{"formula": "EuIn2Al2", "sg": "No. 44", "xc": "DFT-PBE", "maximum site-projected spin moment [Bohr magnetons]": 6.605}
{"formula": "GeS", "case": "2D sheet", "xc": "LAK", "remark": "doubtful", "CBM depth below vacuum [eV]": 3.8}
{"formula": "SnSi3C4", "sg": "Cm", "xc": "PET-OMAD-S (machine-learned potential)", "lowest optical phonon frequency at Γ (imaginary shown as negative) [cm-1]": 106.1}
{"formula": "Zn2Cd4Se3Te3", "sg": "P3m1", "xc": "PET-OMAD-S (machine-learned potential)", "lowest optical phonon frequency at Γ (imaginary shown as negative) [cm-1]": 19.59}
{"formula": "ScAlO3", "sg": "No. 221", "xc": "LAK", "remark": "doubtful: it includes the strain energy of another functional's geometry", "structural energy difference relative to the I4/mcm form [meV/atom]": 218.9}
{"formula": "WMoCuAl5", "sg": "No. 123", "xc": "EAM (force field)", "average volume per atom [Å^3/atom]": 16}
{"formula": "LaLuO3", "sg": "P3m1", "case": "+1% biaxial strain in the (0001) plane", "xc": "DFT-PBEsol", "E(ε) − E(0) [meV/atom]": 2.145, "mean in-plane normal stress in the tension-positive convention [GPa]": 2.502}
{"formula": "WRuIr2O8", "sg": "No. 65", "case": "-0.5% (010) biaxial strain", "xc": "PET-OMat-S (machine-learned potential)", "E(ε) − E(0) [meV/atom]": 1.126, "mean in-plane normal stress in the tension-positive convention [GPa]": -3.206}
{"formula": "delta-ZrH2", "sg": "Fm-3m", "xc": "DFT (LDA)", "lowest optical phonon frequency at Γ (imaginary shown as negative) [cm-1]": 1109}
{"formula": "W3Nb", "sg": "No. 221", "xc": "DFT-PBEsol", "remark": "doubtful: the cell is unstable against strain in DFT", "elastic constant C11 [GPa]": -42.97, "elastic constant C12 [GPa]": 424.1, "elastic constant C44 [GPa]": -195.1}
{"formula": "SrRu2As2", "sg": "I4/mmm", "xc": "DFT-PBEsol", "lowest optical phonon frequency at Γ (imaginary shown as negative) [cm-1]": 103.4}
{"formula": "RbLuAsI", "sg": "No. 160", "case": "at 2 GPa", "xc": "DFT-PBE", "calculated VBM–CBM gap [eV]": 1.8}